Calculated properties

DFT (LDA) gives AlInGaZr [No. 47] a lowest Γ-point phonon frequency excluding acoustic modes (imaginary reported as negative) of 75.19 cm^-1.

PET-OMAD-S (machine-learned potential) gives VTa2CN2 [No. 6] a lowest Γ-point phonon frequency excluding acoustic modes (imaginary reported as negative) of 140.9 cm^-1.

DFT (r2SCAN) predicts that Sn2Ca4TeSe5 [No. 12] has a lowest Γ-point phonon frequency excluding acoustic modes (imaginary reported as negative) of 40.77 cm^-1.

MACE-MPA-0 (machine-learned potential) gives Mo4Ru2Nb3 [No. 164] a lowest Γ-point phonon frequency excluding acoustic modes (imaginary reported as negative) of 99.70 cm^-1.

DFT (PBEsol) predicts that V2C [No. 166] has a lowest Γ-point phonon frequency excluding acoustic modes (imaginary reported as negative) of 252.5 cm^-1.

DFT (r2SCAN) predicts that TaB [Cmcm] (-0.75% uniaxial strain along [001]) has a lowest Γ-point phonon frequency excluding acoustic modes (imaginary reported as negative) of 168.6 cm^-1.

DFT (LDA) gives KClF2 [No. 194] a lowest Γ-point phonon frequency excluding acoustic modes (imaginary reported as negative) of -31.50 cm^-1.

DFT (r2SCAN) predicts that MgCN2 [Pnma] has a lowest Γ-point phonon frequency excluding acoustic modes (imaginary reported as negative) of 113.0 cm^-1, a Tr(κL)/3 at room temperature of 13.13 W/(m·K) and a κl,avg (300 K, no isotope scattering) of 13.58 W/(m·K).

PET-OMat-S+D3(BJ) (machine-learned potential) gives TaCs2SBr5 [No. 107] a lowest Γ-point phonon frequency excluding acoustic modes (imaginary reported as negative) of 33.39 cm^-1.

DFT (PBEsol) gives Si4GeSn3 [No. 160] a lowest Γ-point phonon frequency excluding acoustic modes (imaginary reported as negative) of 33.32 cm^-1.

DFT (PBEsol) predicts that CuPtBaGe2 [No. 119] has a lowest Γ-point phonon frequency excluding acoustic modes (imaginary reported as negative) of -35.35 cm^-1.

DFT (PBEsol) predicts that K4SSe [R-3m] has a lowest Γ-point phonon frequency excluding acoustic modes (imaginary reported as negative) of 60.21 cm^-1, a relative permittivity εr (electronic contribution, averaged over directions) of 3.268, a Tr(κL)/3 at room temperature of 2.041 W/(m·K), a κL perpendicular to c at room temperature of 2.062 W/(m·K), a c-axis lattice thermal conductivity at room temperature of 2.000 W/(m·K) and a κl,avg (300 K, no isotope scattering) of 2.053 W/(m·K).

DFT (LDA) predicts that wurtzite MgTe (-3% uniaxial strain along [11-20], other dimensions held) has a lowest Γ-point phonon frequency excluding acoustic modes (imaginary reported as negative) of 31.78 cm^-1, a relative permittivity εr (electronic contribution, averaged over directions) of 5.639 and a directionally averaged long-wavelength refractive index of 2.375.

DFT (LDA) predicts that TeSO6 [R-3] has a lowest Γ-point phonon frequency excluding acoustic modes (imaginary reported as negative) of 252.5 cm^-1, a relative permittivity εr (electronic contribution, averaged over directions) of 5.973, a directionally averaged long-wavelength refractive index of 2.444 and a birefringence (ne − no) of 0.269.

DFT (r2SCAN) predicts that FeV2 [No. 63] has a lowest Γ-point phonon frequency excluding acoustic modes (imaginary reported as negative) of 173.1 cm^-1.

PET-MAD-S 1.6 (machine-learned potential) gives Ga4BP5 [No. 82] a lowest Γ-point phonon frequency excluding acoustic modes (imaginary reported as negative) of 127.6 cm^-1, a Tr(κL)/3 at room temperature of 36.21 W/(m·K), a κL perpendicular to c at room temperature of 36.54 W/(m·K), a c-axis lattice thermal conductivity at room temperature of 35.53 W/(m·K) and a κl,avg (300 K, no isotope scattering) of 37.66 W/(m·K).

DFT (PBEsol) gives B4N3P [No. 6] a lowest Γ-point phonon frequency excluding acoustic modes (imaginary reported as negative) of 254.9 cm^-1, a relative permittivity εr (electronic contribution, averaged over directions) of 7.157 and a directionally averaged long-wavelength refractive index of 2.675.

MACE-MPA-0 (machine-learned potential) predicts that FePSe [No. 31] (remark: doubtful: it relaxed to a cell whose proportions differ from the given one's by over 8%) has a lowest Γ-point phonon frequency excluding acoustic modes (imaginary reported as negative) of 129.2 cm^-1.

HISS predicts that Cu3O [No. 162] (at 6 GPa) has a lowest Γ-point phonon frequency excluding acoustic modes (imaginary reported as negative) of 110.8 cm^-1.

PET-MAD-S 1.6 (machine-learned potential) gives AgCu4Sr [No. 216] a lowest Γ-point phonon frequency excluding acoustic modes (imaginary reported as negative) of 83.47 cm^-1.

rev-vdW-DF2 gives AuAs [No. 129] a lowest Γ-point phonon frequency excluding acoustic modes (imaginary reported as negative) of -78.43 cm^-1.

DFT (PBEsol) predicts that WHf5 [No. 123] has a lowest Γ-point phonon frequency excluding acoustic modes (imaginary reported as negative) of 54.06 cm^-1.

DFT (PBEsol) gives Lu3TeS2 [P-3m1] a lowest Γ-point phonon frequency excluding acoustic modes (imaginary reported as negative) of 77.36 cm^-1, a basal-plane resistivity due to electron-phonon scattering at room temperature of 41.45 μΩ·cm, a phonon-limited resistivity along the c axis at room temperature of 64.42 μΩ·cm, an electron-phonon coupling parameter of 0.640 and an electron mean free path (EMFP) at room temperature of 3.554 nm.

DFT (r2SCAN) predicts that CdZn2BeSeTe3 [No. 6] (at 2 GPa) has a lowest Γ-point phonon frequency excluding acoustic modes (imaginary reported as negative) of 35.01 cm^-1, a relative permittivity εr (electronic contribution, averaged over directions) of 7.259 and a directionally averaged long-wavelength refractive index of 2.694.